Relaxed structures from a DFT study of these cases:
- a 2-atom In cluster on Pt(111)
- a single In adatom on Pt(111)
- a 3-atom In cluster on Pt(111)
- a 4-atom In cluster on Pt(111)
- a 5-atom In cluster on Pt(111)
- a 6-atom In cluster on Pt(111)

They can include metastable forms and reference structures, such as a clean host or a free molecule. Learned potentials proposed many of the starting structures, and made any amorphous part.

A slab (In5Pt64), relaxed in r2SCAN+rVV10 with the first 32 atoms held:
69
Lattice="11.1036 0 0 5.5518 9.616 0 0 0 25.3" pbc="T T F"
Pt 1.388 0.801 2
Pt 4.164 0.801 2
Pt 6.94 0.801 2
Pt 9.716 0.801 2
Pt 2.776 3.205 2
Pt 5.552 3.205 2
Pt 8.328 3.205 2
Pt 11.104 3.205 2
Pt 4.164 5.609 2
Pt 6.94 5.609 2
Pt 9.716 5.609 2
Pt 12.492 5.609 2
Pt 5.552 8.013 2
Pt 8.328 8.013 2
Pt 11.104 8.013 2
Pt 13.879 8.013 2
Pt 2.776 1.603 4.266
Pt 5.552 1.603 4.266
Pt 8.328 1.603 4.266
Pt 11.104 1.603 4.266
Pt 4.164 4.007 4.266
Pt 6.94 4.007 4.266
Pt 9.716 4.007 4.266
Pt 12.492 4.007 4.266
Pt 5.552 6.411 4.266
Pt 8.328 6.411 4.266
Pt 11.104 6.411 4.266
Pt 13.879 6.411 4.266
Pt 6.94 8.815 4.266
Pt 9.716 8.815 4.266
Pt 12.492 8.815 4.266
Pt 15.267 8.815 4.266
Pt 5.55 0 6.534
Pt 11.1 0.002 6.521
Pt 1.392 2.402 6.515
Pt 4.163 2.401 6.534
Pt 6.932 2.4 6.53
Pt 9.712 2.398 6.513
Pt 5.55 4.811 6.508
Pt 8.327 4.809 6.509
Pt 11.103 4.812 6.515
Pt 13.878 4.812 6.527
Pt 6.947 7.22 6.525
Pt 9.715 7.216 6.536
Pt 12.492 7.213 6.539
Pt 15.264 7.213 6.533
Pt 8.328 9.611 6.54
Pt 13.878 9.614 6.53
Pt 1.353 0.82 8.83
Pt 9.726 0.816 8.841
Pt 2.751 3.215 8.82
Pt 5.549 3.243 8.845
Pt 8.331 3.219 8.803
Pt 11.094 3.205 8.798
Pt 6.927 5.601 8.802
Pt 9.703 5.562 8.838
Pt 5.563 8.006 8.812
Pt 11.11 8.011 8.829
Pt 4.156 0.817 8.863
Pt 6.932 0.809 8.864
Pt 4.187 5.597 8.85
Pt 12.465 5.588 8.857
Pt 8.307 7.991 8.899
Pt 13.888 7.999 8.871
In 8.439 0.05 11.081
In 2.578 0.118 11.088
In 5.534 1.743 11.085
In 13.892 6.243 11.072
In 9.916 7.016 11.069

A slab (In5Pt64), relaxed in r2SCAN+rVV10 with the first 32 atoms held:
69
Lattice="11.1036 0 0 5.5518 9.616 0 0 0 25.3" pbc="T T F"
Pt 1.388 0.801 2
Pt 4.164 0.801 2
Pt 6.94 0.801 2
Pt 9.716 0.801 2
Pt 2.776 3.205 2
Pt 5.552 3.205 2
Pt 8.328 3.205 2
Pt 11.104 3.205 2
Pt 4.164 5.609 2
Pt 6.94 5.609 2
Pt 9.716 5.609 2
Pt 12.492 5.609 2
Pt 5.552 8.013 2
Pt 8.328 8.013 2
Pt 11.104 8.013 2
Pt 13.879 8.013 2
Pt 2.776 1.603 4.266
Pt 5.552 1.603 4.266
Pt 8.328 1.603 4.266
Pt 11.104 1.603 4.266
Pt 4.164 4.007 4.266
Pt 6.94 4.007 4.266
Pt 9.716 4.007 4.266
Pt 12.492 4.007 4.266
Pt 5.552 6.411 4.266
Pt 8.328 6.411 4.266
Pt 11.104 6.411 4.266
Pt 13.879 6.411 4.266
Pt 6.94 8.815 4.266
Pt 9.716 8.815 4.266
Pt 12.492 8.815 4.266
Pt 15.267 8.815 4.266
Pt 4.163 2.407 6.51
Pt 6.943 2.407 6.518
Pt 9.717 2.406 6.542
Pt 12.482 2.411 6.524
Pt 2.784 4.814 6.534
Pt 5.55 4.809 6.538
Pt 8.33 4.804 6.539
Pt 11.106 4.801 6.539
Pt 4.171 7.207 6.541
Pt 6.942 7.206 6.532
Pt 9.714 7.2 6.529
Pt 12.493 7.204 6.517
Pt 8.326 9.613 6.505
Pt 11.106 9.611 6.504
Pt 13.886 9.615 6.524
Pt 16.652 9.613 6.519
Pt 1.409 0.799 8.803
Pt 4.159 0.793 8.8
Pt 6.922 0.79 8.806
Pt 2.777 3.181 8.809
Pt 5.541 3.153 8.833
Pt 8.304 3.181 8.842
Pt 12.514 5.616 8.834
Pt 5.579 8.039 8.84
Pt 8.336 8.049 8.845
Pt 11.11 8.037 8.807
Pt 13.842 8.028 8.831
Pt 9.722 0.765 8.852
Pt 11.124 3.181 8.907
Pt 4.156 5.59 8.893
Pt 6.954 5.599 8.858
Pt 9.723 5.622 8.867
In 9.525 2.227 11.08
In 5.584 4.567 11.089
In 11.286 4.933 11.095
In 8.315 6.548 11.082
In 15.208 7.472 11.057

A slab (In5Pt64), relaxed in r2SCAN+rVV10 with the first 32 atoms held:
69
Lattice="11.1036 0 0 5.5518 9.616 0 0 0 25.3" pbc="T T F"
Pt 1.388 0.801 2
Pt 4.164 0.801 2
Pt 6.94 0.801 2
Pt 9.716 0.801 2
Pt 2.776 3.205 2
Pt 5.552 3.205 2
Pt 8.328 3.205 2
Pt 11.104 3.205 2
Pt 4.164 5.609 2
Pt 6.94 5.609 2
Pt 9.716 5.609 2
Pt 12.492 5.609 2
Pt 5.552 8.013 2
Pt 8.328 8.013 2
Pt 11.104 8.013 2
Pt 13.879 8.013 2
Pt 2.776 1.603 4.266
Pt 5.552 1.603 4.266
Pt 8.328 1.603 4.266
Pt 11.104 1.603 4.266
Pt 4.164 4.007 4.266
Pt 6.94 4.007 4.266
Pt 9.716 4.007 4.266
Pt 12.492 4.007 4.266
Pt 5.552 6.411 4.266
Pt 8.328 6.411 4.266
Pt 11.104 6.411 4.266
Pt 13.879 6.411 4.266
Pt 6.94 8.815 4.266
Pt 9.716 8.815 4.266
Pt 12.492 8.815 4.266
Pt 15.267 8.815 4.266
Pt 0.003 0.006 6.509
Pt 2.781 0.005 6.513
Pt 4.167 2.406 6.517
Pt 6.948 2.405 6.511
Pt 9.73 2.411 6.527
Pt 12.493 2.415 6.539
Pt 5.553 4.811 6.516
Pt 8.331 4.807 6.534
Pt 11.104 4.806 6.544
Pt 13.88 4.812 6.53
Pt 6.939 7.213 6.509
Pt 9.72 7.201 6.518
Pt 15.259 7.216 6.526
Pt 11.106 9.614 6.525
Pt 13.879 9.615 6.527
Pt 12.493 7.215 6.552
Pt 1.39 0.759 8.826
Pt 4.162 0.811 8.828
Pt 6.943 0.831 8.839
Pt 9.727 0.8 8.804
Pt 2.827 3.203 8.841
Pt 5.567 3.205 8.812
Pt 8.33 3.169 8.834
Pt 4.194 5.603 8.835
Pt 6.912 5.641 8.828
Pt 12.502 5.615 8.845
Pt 5.557 8.025 8.805
Pt 8.326 8.021 8.795
Pt 11.061 8.028 8.847
Pt 11.101 3.19 8.896
Pt 9.698 5.635 8.879
Pt 13.892 8.041 8.896
In 1.616 2.187 11.058
In 7.93 4.639 11.072
In 11.101 4.95 11.114
In 14.083 6.313 11.089
In 12.288 9.006 11.073

A slab (In5Pt64), relaxed in r2SCAN+rVV10 with the first 32 atoms held:
69
Lattice="11.1036 0 0 5.5518 9.616 0 0 0 25.3" pbc="T T F"
Pt 1.388 0.801 2
Pt 4.164 0.801 2
Pt 6.94 0.801 2
Pt 9.716 0.801 2
Pt 2.776 3.205 2
Pt 5.552 3.205 2
Pt 8.328 3.205 2
Pt 11.104 3.205 2
Pt 4.164 5.609 2
Pt 6.94 5.609 2
Pt 9.716 5.609 2
Pt 12.492 5.609 2
Pt 5.552 8.013 2
Pt 8.328 8.013 2
Pt 11.104 8.013 2
Pt 13.879 8.013 2
Pt 2.776 1.603 4.266
Pt 5.552 1.603 4.266
Pt 8.328 1.603 4.266
Pt 11.104 1.603 4.266
Pt 4.164 4.007 4.266
Pt 6.94 4.007 4.266
Pt 9.716 4.007 4.266
Pt 12.492 4.007 4.266
Pt 5.552 6.411 4.266
Pt 8.328 6.411 4.266
Pt 11.104 6.411 4.266
Pt 13.879 6.411 4.266
Pt 6.94 8.815 4.266
Pt 9.716 8.815 4.266
Pt 12.492 8.815 4.266
Pt 15.267 8.815 4.266
Pt 2.772 0.004 6.5
Pt 5.557 0.009 6.539
Pt 11.087 0.009 6.522
Pt 4.172 2.404 6.531
Pt 9.704 2.399 6.55
Pt 12.487 2.406 6.511
Pt 2.778 4.806 6.509
Pt 5.556 4.798 6.53
Pt 8.322 4.796 6.539
Pt 11.096 4.803 6.512
Pt 6.935 7.212 6.499
Pt 9.716 7.211 6.504
Pt 12.492 7.219 6.512
Pt 15.263 7.214 6.51
Pt 8.324 0.01 6.551
Pt 6.938 2.403 6.571
Pt 1.388 0.789 8.799
Pt 4.108 0.77 8.824
Pt 2.773 3.209 8.805
Pt 11.156 3.232 8.822
Pt 4.154 5.601 8.802
Pt 9.729 5.632 8.808
Pt 12.49 5.605 8.795
Pt 6.936 5.668 8.824
Pt 13.879 7.946 8.821
Pt 5.557 8.012 8.798
Pt 8.319 8.014 8.792
Pt 11.089 7.984 8.808
Pt 6.925 0.787 8.898
Pt 9.734 0.786 8.909
Pt 5.526 3.217 8.915
Pt 8.332 3.221 8.897
In 5.268 1.444 11.06
In 9.994 2.558 11.056
In 6.937 4.324 11.059
In 13.875 9.29 11.054
In 7.636 1.997 12.993

A slab (In5Pt64), relaxed in RPBE with the first 32 atoms held:
69
Lattice="11.2939 0 0 5.6469 9.7808 0 0 0 25.7336" pbc="T T F"
Pt 1.412 0.815 2.034
Pt 4.235 0.815 2.034
Pt 7.059 0.815 2.034
Pt 9.883 0.815 2.034
Pt 2.824 3.26 2.034
Pt 5.647 3.26 2.034
Pt 8.471 3.26 2.034
Pt 11.294 3.26 2.034
Pt 4.235 5.705 2.034
Pt 7.059 5.705 2.034
Pt 9.883 5.705 2.034
Pt 12.706 5.705 2.034
Pt 5.647 8.15 2.034
Pt 8.471 8.15 2.034
Pt 11.294 8.15 2.034
Pt 14.117 8.15 2.034
Pt 2.824 1.631 4.339
Pt 5.647 1.631 4.339
Pt 8.471 1.631 4.339
Pt 11.294 1.631 4.339
Pt 4.235 4.076 4.339
Pt 7.059 4.076 4.339
Pt 9.883 4.076 4.339
Pt 12.706 4.076 4.339
Pt 5.647 6.521 4.339
Pt 8.471 6.521 4.339
Pt 11.294 6.521 4.339
Pt 14.117 6.521 4.339
Pt 7.059 8.966 4.339
Pt 9.883 8.966 4.339
Pt 12.706 8.966 4.339
Pt 15.529 8.966 4.339
Pt -0.001 0 6.623
Pt 1.419 2.444 6.616
Pt 4.236 2.435 6.644
Pt 7.052 2.433 6.638
Pt 9.879 2.439 6.614
Pt 5.645 4.894 6.608
Pt 8.47 4.893 6.611
Pt 11.296 4.9 6.618
Pt 14.117 4.896 6.632
Pt 7.071 7.348 6.631
Pt 9.888 7.346 6.645
Pt 15.521 7.342 6.643
Pt 14.111 9.777 6.645
Pt 5.647 0.002 6.654
Pt 12.707 7.343 6.653
Pt 8.48 9.777 6.651
Pt 8.478 3.274 8.934
Pt 11.291 3.263 8.926
Pt 7.05 5.7 8.934
Pt 1.388 0.835 8.965
Pt 4.236 0.828 9.043
Pt 7.051 0.818 9.041
Pt 9.893 0.828 8.974
Pt 2.804 3.27 8.957
Pt 5.648 3.295 8.977
Pt 4.26 5.701 8.986
Pt 9.875 5.665 8.973
Pt 12.689 5.696 9.003
Pt 5.663 8.146 8.951
Pt 14.125 8.137 9.045
Pt 11.302 8.151 8.992
Pt 8.46 8.133 9.052
In 2.535 0.116 11.326
In 8.669 0.08 11.32
In 5.634 1.866 11.324
In 14.158 6.259 11.308
In 10.1 7.076 11.301

A slab (In5Pt64), relaxed in PBEsol with the first 32 atoms held:
69
Lattice="11.0829 0 0 5.5415 9.5981 0 0 0 25.2529" pbc="T T F"
Pt 1.386 0.799 1.996
Pt 4.156 0.799 1.996
Pt 6.927 0.799 1.996
Pt 9.698 0.799 1.996
Pt 2.771 3.199 1.996
Pt 5.542 3.199 1.996
Pt 8.312 3.199 1.996
Pt 11.083 3.199 1.996
Pt 4.156 5.599 1.996
Pt 6.927 5.599 1.996
Pt 9.698 5.599 1.996
Pt 12.469 5.599 1.996
Pt 5.542 7.998 1.996
Pt 8.312 7.998 1.996
Pt 11.083 7.998 1.996
Pt 13.853 7.998 1.996
Pt 2.771 1.6 4.258
Pt 5.542 1.6 4.258
Pt 8.312 1.6 4.258
Pt 11.083 1.6 4.258
Pt 4.156 4 4.258
Pt 6.927 4 4.258
Pt 9.698 4 4.258
Pt 12.469 4 4.258
Pt 5.542 6.399 4.258
Pt 8.312 6.399 4.258
Pt 11.083 6.399 4.258
Pt 13.853 6.399 4.258
Pt 6.927 8.799 4.258
Pt 9.698 8.799 4.258
Pt 12.469 8.799 4.258
Pt 15.239 8.799 4.258
Pt 0 0.002 6.51
Pt 5.543 0.002 6.51
Pt 8.319 0.003 6.507
Pt 1.391 2.397 6.504
Pt 4.158 2.402 6.516
Pt 6.923 2.404 6.513
Pt 9.697 2.396 6.502
Pt 2.772 4.802 6.514
Pt 5.54 4.803 6.499
Pt 8.312 4.802 6.497
Pt 11.083 4.8 6.501
Pt 4.16 7.196 6.516
Pt 6.934 7.204 6.509
Pt 9.699 7.201 6.517
Pt 12.473 7.196 6.516
Pt 8.312 9.594 6.521
Pt 1.36 0.818 8.814
Pt 4.155 0.818 8.814
Pt 6.929 0.815 8.812
Pt 9.717 0.818 8.821
Pt 2.754 3.208 8.796
Pt 5.545 3.237 8.827
Pt 8.323 3.216 8.781
Pt 11.081 3.198 8.776
Pt 4.18 5.588 8.834
Pt 6.919 5.592 8.779
Pt 9.691 5.554 8.81
Pt 12.448 5.576 8.826
Pt 5.559 7.994 8.789
Pt 11.1 8.002 8.787
Pt 13.873 7.99 8.815
Pt 8.298 7.973 8.857
In 8.395 0.034 11.049
In 13.838 6.291 11.043
In 9.94 7.016 11.039
In 2.622 0.1 11.058
In 5.536 1.697 11.055

A slab (In5Pt64), relaxed in RPBE with the first 32 atoms held:
69
Lattice="11.2939 0 0 5.6469 9.7808 0 0 0 25.7336" pbc="T T F"
Pt 1.412 0.815 2.034
Pt 4.235 0.815 2.034
Pt 7.059 0.815 2.034
Pt 9.883 0.815 2.034
Pt 2.824 3.26 2.034
Pt 5.647 3.26 2.034
Pt 8.471 3.26 2.034
Pt 11.294 3.26 2.034
Pt 4.235 5.705 2.034
Pt 7.059 5.705 2.034
Pt 9.883 5.705 2.034
Pt 12.706 5.705 2.034
Pt 5.647 8.15 2.034
Pt 8.471 8.15 2.034
Pt 11.294 8.15 2.034
Pt 14.117 8.15 2.034
Pt 2.824 1.631 4.339
Pt 5.647 1.631 4.339
Pt 8.471 1.631 4.339
Pt 11.294 1.631 4.339
Pt 4.235 4.076 4.339
Pt 7.059 4.076 4.339
Pt 9.883 4.076 4.339
Pt 12.706 4.076 4.339
Pt 5.647 6.521 4.339
Pt 8.471 6.521 4.339
Pt 11.294 6.521 4.339
Pt 14.117 6.521 4.339
Pt 7.059 8.966 4.339
Pt 9.883 8.966 4.339
Pt 12.706 8.966 4.339
Pt 15.529 8.966 4.339
Pt 2.824 0.006 6.608
Pt 5.655 0.011 6.646
Pt 11.279 0.009 6.629
Pt 4.248 2.446 6.639
Pt 12.701 2.448 6.619
Pt 2.828 4.889 6.613
Pt 5.654 4.881 6.639
Pt 8.466 4.879 6.646
Pt 11.288 4.884 6.62
Pt 7.055 7.334 6.608
Pt 9.885 7.335 6.609
Pt 12.709 7.346 6.62
Pt 15.525 7.34 6.619
Pt 8.469 0.012 6.659
Pt 7.061 2.445 6.681
Pt 9.872 2.442 6.659
Pt 1.418 0.806 8.937
Pt 2.825 3.268 8.942
Pt 4.231 5.702 8.942
Pt 9.901 5.731 8.947
Pt 12.711 5.704 8.932
Pt 11.283 8.124 8.947
Pt 5.659 8.152 8.937
Pt 8.467 8.154 8.929
Pt 4.191 0.79 8.98
Pt 7.049 0.799 9.046
Pt 8.48 3.279 9.046
Pt 11.346 3.285 8.978
Pt 7.059 5.759 8.979
Pt 14.123 8.095 8.978
Pt 9.904 0.804 9.057
Pt 5.631 3.272 9.065
In 5.365 1.46 11.287
In 10.17 2.616 11.283
In 7.067 4.408 11.286
In 14.116 9.448 11.282
In 7.775 2.035 13.468

A slab (In5Pt64), relaxed in PBEsol with the first 32 atoms held:
69
Lattice="11.0829 0 0 5.5415 9.5981 0 0 0 25.2529" pbc="T T F"
Pt 1.386 0.799 1.996
Pt 4.156 0.799 1.996
Pt 6.927 0.799 1.996
Pt 9.698 0.799 1.996
Pt 2.771 3.199 1.996
Pt 5.542 3.199 1.996
Pt 8.312 3.199 1.996
Pt 11.083 3.199 1.996
Pt 4.156 5.599 1.996
Pt 6.927 5.599 1.996
Pt 9.698 5.599 1.996
Pt 12.469 5.599 1.996
Pt 5.542 7.998 1.996
Pt 8.312 7.998 1.996
Pt 11.083 7.998 1.996
Pt 13.853 7.998 1.996
Pt 2.771 1.6 4.258
Pt 5.542 1.6 4.258
Pt 8.312 1.6 4.258
Pt 11.083 1.6 4.258
Pt 4.156 4 4.258
Pt 6.927 4 4.258
Pt 9.698 4 4.258
Pt 12.469 4 4.258
Pt 5.542 6.399 4.258
Pt 8.312 6.399 4.258
Pt 11.083 6.399 4.258
Pt 13.853 6.399 4.258
Pt 6.927 8.799 4.258
Pt 9.698 8.799 4.258
Pt 12.469 8.799 4.258
Pt 15.239 8.799 4.258
Pt 2.769 0.003 6.489
Pt 5.544 0.006 6.519
Pt 8.314 0.007 6.526
Pt 11.076 0.006 6.505
Pt 4.163 2.4 6.513
Pt 6.927 2.402 6.541
Pt 9.694 2.398 6.526
Pt 12.467 2.403 6.498
Pt 2.773 4.8 6.496
Pt 5.546 4.797 6.513
Pt 8.31 4.797 6.519
Pt 11.079 4.798 6.5
Pt 6.925 7.201 6.489
Pt 9.699 7.199 6.493
Pt 12.469 7.207 6.5
Pt 15.237 7.202 6.498
Pt 1.392 0.796 8.773
Pt 4.109 0.776 8.803
Pt 6.918 0.79 8.839
Pt 2.773 3.21 8.778
Pt 8.32 3.217 8.839
Pt 11.14 3.231 8.801
Pt 4.153 5.6 8.778
Pt 9.716 5.623 8.784
Pt 12.474 5.601 8.771
Pt 6.927 5.657 8.803
Pt 13.858 7.941 8.801
Pt 5.553 8.002 8.773
Pt 8.31 8.004 8.767
Pt 11.073 7.976 8.784
Pt 9.724 0.789 8.857
Pt 5.519 3.217 8.862
In 5.305 1.451 11.031
In 9.943 2.556 11.027
In 6.943 4.284 11.031
In 13.844 9.315 11.027
In 7.629 1.999 13.02

A slab (In6Pt64), relaxed in r2SCAN+rVV10 with the first 32 atoms held:
70
Lattice="11.1036 0 0 5.5518 9.616 0 0 0 25.3" pbc="T T F"
Pt 1.388 0.801 2
Pt 4.164 0.801 2
Pt 6.94 0.801 2
Pt 9.716 0.801 2
Pt 2.776 3.205 2
Pt 5.552 3.205 2
Pt 8.328 3.205 2
Pt 11.104 3.205 2
Pt 4.164 5.609 2
Pt 6.94 5.609 2
Pt 9.716 5.609 2
Pt 12.492 5.609 2
Pt 5.552 8.013 2
Pt 8.328 8.013 2
Pt 11.104 8.013 2
Pt 13.879 8.013 2
Pt 2.776 1.603 4.266
Pt 5.552 1.603 4.266
Pt 8.328 1.603 4.266
Pt 11.104 1.603 4.266
Pt 4.164 4.007 4.266
Pt 6.94 4.007 4.266
Pt 9.716 4.007 4.266
Pt 12.492 4.007 4.266
Pt 5.552 6.411 4.266
Pt 8.328 6.411 4.266
Pt 11.104 6.411 4.266
Pt 13.879 6.411 4.266
Pt 6.94 8.815 4.266
Pt 9.716 8.815 4.266
Pt 12.492 8.815 4.266
Pt 15.267 8.815 4.266
Pt 2.782 0.007 6.513
Pt 5.56 0.005 6.518
Pt 8.334 0.006 6.535
Pt 11.106 0.01 6.535
Pt 1.406 2.413 6.527
Pt 4.169 2.416 6.535
Pt 6.943 2.407 6.514
Pt 9.725 2.393 6.517
Pt 2.785 4.809 6.527
Pt 5.56 4.816 6.528
Pt 8.335 4.811 6.505
Pt 11.108 4.812 6.523
Pt 4.171 7.218 6.527
Pt 6.942 7.222 6.528
Pt 9.725 7.214 6.519
Pt 12.499 7.214 6.53
Pt 1.425 0.825 8.827
Pt 4.172 0.777 8.819
Pt 6.925 0.839 8.848
Pt 5.608 3.226 8.833
Pt 8.354 3.228 8.797
Pt 11.102 3.206 8.804
Pt 4.183 5.63 8.841
Pt 6.991 5.607 8.841
Pt 12.481 5.614 8.84
Pt 8.356 8.024 8.816
Pt 11.106 8.039 8.842
Pt 13.881 8.019 8.823
Pt 9.721 0.836 8.897
Pt 2.775 3.212 8.886
Pt 9.705 5.598 8.851
Pt 5.582 8.021 8.855
In 0.217 0.097 11.084
In 4.39 2.213 11.054
In 13.819 4.925 11.106
In 5.689 6.348 11.074
In 10.95 6.503 11.068
In 13.642 9.537 11.073

A slab (In6Pt64), relaxed in r2SCAN+rVV10 with the first 32 atoms held:
70
Lattice="11.1036 0 0 5.5518 9.616 0 0 0 25.3" pbc="T T F"
Pt 1.388 0.801 2
Pt 4.164 0.801 2
Pt 6.94 0.801 2
Pt 9.716 0.801 2
Pt 2.776 3.205 2
Pt 5.552 3.205 2
Pt 8.328 3.205 2
Pt 11.104 3.205 2
Pt 4.164 5.609 2
Pt 6.94 5.609 2
Pt 9.716 5.609 2
Pt 12.492 5.609 2
Pt 5.552 8.013 2
Pt 8.328 8.013 2
Pt 11.104 8.013 2
Pt 13.879 8.013 2
Pt 2.776 1.603 4.266
Pt 5.552 1.603 4.266
Pt 8.328 1.603 4.266
Pt 11.104 1.603 4.266
Pt 4.164 4.007 4.266
Pt 6.94 4.007 4.266
Pt 9.716 4.007 4.266
Pt 12.492 4.007 4.266
Pt 5.552 6.411 4.266
Pt 8.328 6.411 4.266
Pt 11.104 6.411 4.266
Pt 13.879 6.411 4.266
Pt 6.94 8.815 4.266
Pt 9.716 8.815 4.266
Pt 12.492 8.815 4.266
Pt 15.267 8.815 4.266
Pt 0.011 0.01 6.513
Pt 2.782 0.009 6.513
Pt 1.396 2.412 6.523
Pt 4.171 2.413 6.526
Pt 6.947 2.406 6.503
Pt 9.724 2.414 6.524
Pt 2.782 4.818 6.533
Pt 5.557 4.816 6.528
Pt 8.34 4.814 6.527
Pt 11.116 4.817 6.534
Pt 4.169 7.22 6.536
Pt 6.949 7.217 6.513
Pt 9.73 7.218 6.534
Pt 12.501 7.216 6.546
Pt 11.112 9.609 6.519
Pt 13.889 9.609 6.519
Pt 1.407 0.814 8.83
Pt 4.197 0.813 8.804
Pt 6.96 0.83 8.8
Pt 9.722 0.814 8.804
Pt 5.602 3.198 8.845
Pt 8.31 3.195 8.846
Pt 6.957 5.63 8.82
Pt 12.507 5.615 8.829
Pt 5.599 8.058 8.815
Pt 8.324 8.054 8.813
Pt 2.807 3.219 8.855
Pt 11.107 3.218 8.857
Pt 4.199 5.617 8.859
Pt 9.714 5.614 8.858
Pt 11.117 8.061 8.891
Pt 13.909 8.059 8.89
In 1.407 2.291 11.078
In 4.305 3.946 11.081
In 9.605 3.948 11.081
In 12.513 7.142 11.091
In 4.507 7.291 11.092
In 9.414 7.293 11.093

A slab (In6Pt64), relaxed in r2SCAN+rVV10 with the first 32 atoms held:
70
Lattice="11.1036 0 0 5.5518 9.616 0 0 0 25.3" pbc="T T F"
Pt 1.388 0.801 2
Pt 4.164 0.801 2
Pt 6.94 0.801 2
Pt 9.716 0.801 2
Pt 2.776 3.205 2
Pt 5.552 3.205 2
Pt 8.328 3.205 2
Pt 11.104 3.205 2
Pt 4.164 5.609 2
Pt 6.94 5.609 2
Pt 9.716 5.609 2
Pt 12.492 5.609 2
Pt 5.552 8.013 2
Pt 8.328 8.013 2
Pt 11.104 8.013 2
Pt 13.879 8.013 2
Pt 2.776 1.603 4.266
Pt 5.552 1.603 4.266
Pt 8.328 1.603 4.266
Pt 11.104 1.603 4.266
Pt 4.164 4.007 4.266
Pt 6.94 4.007 4.266
Pt 9.716 4.007 4.266
Pt 12.492 4.007 4.266
Pt 5.552 6.411 4.266
Pt 8.328 6.411 4.266
Pt 11.104 6.411 4.266
Pt 13.879 6.411 4.266
Pt 6.94 8.815 4.266
Pt 9.716 8.815 4.266
Pt 12.492 8.815 4.266
Pt 15.267 8.815 4.266
Pt 1.394 2.394 6.529
Pt 4.161 2.394 6.536
Pt 6.935 2.401 6.506
Pt 9.717 2.4 6.499
Pt 5.545 4.811 6.507
Pt 8.326 4.815 6.505
Pt 11.103 4.811 6.507
Pt 13.876 4.808 6.507
Pt 6.945 7.218 6.536
Pt 9.718 7.219 6.544
Pt 12.483 7.22 6.53
Pt 15.261 7.212 6.523
Pt 5.565 9.612 6.531
Pt 11.097 9.613 6.546
Pt 13.881 9.611 6.515
Pt 8.331 9.615 6.568
Pt 7.005 0.845 8.817
Pt 9.729 0.827 8.797
Pt 5.581 3.223 8.807
Pt 8.341 3.208 8.793
Pt 11.106 3.205 8.8
Pt 2.776 3.254 8.825
Pt 9.721 5.545 8.824
Pt 4.167 5.58 8.835
Pt 6.943 5.576 8.802
Pt 12.492 5.605 8.806
Pt 5.532 8.001 8.841
Pt 13.855 8.034 8.846
Pt 1.378 0.822 8.918
Pt 4.181 0.816 8.893
Pt 8.328 7.995 8.888
Pt 11.115 8.001 8.899
In 5.864 0.133 11.049
In 2.839 1.938 11.075
In 9.727 6.881 11.065
In 15.083 7.091 11.052
In 6.774 8.71 11.081
In 9.118 9.227 13.039

A slab (In6Pt64), relaxed in RPBE with the first 32 atoms held:
70
Lattice="11.2939 0 0 5.6469 9.7808 0 0 0 25.7336" pbc="T T F"
Pt 1.412 0.815 2.034
Pt 4.235 0.815 2.034
Pt 7.059 0.815 2.034
Pt 9.883 0.815 2.034
Pt 2.824 3.26 2.034
Pt 5.647 3.26 2.034
Pt 8.471 3.26 2.034
Pt 11.294 3.26 2.034
Pt 4.235 5.705 2.034
Pt 7.059 5.705 2.034
Pt 9.883 5.705 2.034
Pt 12.706 5.705 2.034
Pt 5.647 8.15 2.034
Pt 8.471 8.15 2.034
Pt 11.294 8.15 2.034
Pt 14.117 8.15 2.034
Pt 2.824 1.631 4.339
Pt 5.647 1.631 4.339
Pt 8.471 1.631 4.339
Pt 11.294 1.631 4.339
Pt 4.235 4.076 4.339
Pt 7.059 4.076 4.339
Pt 9.883 4.076 4.339
Pt 12.706 4.076 4.339
Pt 5.647 6.521 4.339
Pt 8.471 6.521 4.339
Pt 11.294 6.521 4.339
Pt 14.117 6.521 4.339
Pt 7.059 8.966 4.339
Pt 9.883 8.966 4.339
Pt 12.706 8.966 4.339
Pt 15.529 8.966 4.339
Pt 2.825 0.001 6.615
Pt 5.656 0.005 6.642
Pt 11.287 0.002 6.648
Pt 1.419 2.447 6.624
Pt 7.059 2.445 6.635
Pt 9.886 2.433 6.629
Pt 4.241 2.452 6.637
Pt 2.827 4.894 6.641
Pt 5.645 4.902 6.636
Pt 8.475 4.892 6.609
Pt 11.302 4.895 6.64
Pt 4.237 7.34 6.648
Pt 7.053 7.343 6.639
Pt 9.889 7.339 6.629
Pt 12.709 7.335 6.646
Pt 14.119 9.78 6.649
Pt 8.494 3.288 8.939
Pt 11.284 3.253 8.949
Pt 1.44 0.832 8.961
Pt 4.224 0.805 8.972
Pt 7.046 0.844 9.032
Pt 2.815 3.255 8.987
Pt 5.671 3.283 8.984
Pt 4.244 5.72 9.019
Pt 7.097 5.699 8.978
Pt 9.868 5.695 8.99
Pt 12.693 5.706 9.034
Pt 5.668 8.151 9.031
Pt 8.488 8.165 8.956
Pt 11.29 8.158 9
Pt 14.115 8.151 8.977
Pt 9.876 0.842 9.054
In 0.276 0.171 11.324
In 5.409 1.756 11.29
In 2.797 4.742 11.317
In 5.827 6.431 11.314
In 11.082 6.605 11.311
In 13.928 9.609 11.326
